Formula & Space group & Case & Theory & Remark & Result & measured \\
\hline
2H-tantalum disulphide & - & sheet, 1L & r2SCAN+D3(BJ)-ATM & - & density of states within about 0.2 eV of the Fermi level 0.724 states/eV per atom & - \\
RbTlGa2Se2Te2 & F222, No. 22 & - & LDA & doubtful: it includes the strain energy of another functional's geometry & energy of mixing from TlGaSeTe and RbGaSeTe in the Fmmm structure 0.702 meV/atom & - \\
FePt (iron platinum) & - & (110) film, about 8 Å thick, with cobalt in place of the outermost iron & PBEsol & - & mean distance to the nearest neighbour 2.538 Å; height between the outermost atoms 5.590 Å; distance from a replaced site to the nearest atom of the rest of the film 2.520 Å & - \\
MgIn2Sb(010) surface & Cm, No. 8 & 10.3 Å thick film & PBE+D3 & doubtful: it includes the strain energy of another functional's geometry & surface energy 0.55 J/m² & - \\
LaH2F & P6/mmm & O substituting for H, 12.5% O & HSEsol & doubtful: the moment doesn't fit the electron count, so bands are partly filled on this k-mesh & calculated widest gap near the Fermi level 2.949 eV; calculated gap between filled and empty levels 0.000 eV; net spin moment of the cell 0.777 μB; largest spin moment on one atom 0.145 μB & - \\
In2GaP3 & I-4m2 & (100) surface, 8.1 Å film & PBEsol+D3(BJ) & doubtful: it includes the strain energy of another functional's geometry & surface energy 1.00 J/m² & - \\
wurtzite carborundum & - & neutral C vacancy (V_{C}), periodic cell with 48 atoms & vdW-DF-C09 & - & calculated widest gap near the Fermi level 1.701 eV; calculated gap between filled and empty levels 0.000 eV & undoped SiC (2H, P63mc): band gap = 3.33 eV (indirect, exciton gap) \\
CaBe2As2 & P-3m1, No. 164 & neutral As vacancy (V_{As}), 45 atoms per supercell, pure elements as reference & PBE & - & defect formation energy 3.64 eV & - \\
NiPS3 (nickel hexathiohypodiphosphate) & C2/m, No. 12 & neutral S vacancy (V_{S}) (site 2 of 2), periodic cell with 30 atoms & HSEsol & - & calculated gap between filled and empty levels 1.932 eV; net spin moment of the cell 0.000 μB; largest spin moment on one atom 1.531 μB & - \\
ordered TlGaS0.5Te1.5 & Cmcm, No. 63 & - & PBE & - & mean electron mass 0.54 electron masses & - \\
ordered Sn0.5Ge0.5Sb2Se2Te2 & Cm, No. 8 & sheet, 1L & LDA & doubtful & ionization potential 5.14 eV & - \\
rock-salt PbSe & Fm-3m & - & GW (G0W0 from PBE) & - & calculated band gap 0.73 eV & band gap = 0.27 eV (cubic, 300 K) \\
GaAl2N3 & P3m1 & neutral Al-on-Ga antisite, under +2% of biaxial strain in the (0001) plane ({111} on the underlying cubic axes), 24-atom cell, from the pure elements & PBEsol+D3(BJ) & doubtful: it includes the strain energy of another functional's geometry & defect formation energy -1.60 eV & - \\
AlSb & F-43m & (110) surface, 6.6 Å film & PBE & - & electron affinity 4.87 eV & electron affinity = 3.65 eV (single crystal, (110) face, photoelectric threshold minus gap) \\
Ga3Te2Se & Cm & sheet, 2 layers & PBE+D3(BJ) & - & mean distance to the nearest neighbour 2.525 Å; height between the outermost atoms 12.64 Å; mean spacing of the layers 7.292 Å & - \\
β-indium monochloride & Cmcm, No. 63 & neutral F interstitial (F_{i}), periodic cell with 24 atoms & PBE & - & largest shift of a host atom 0.470 Å & - \\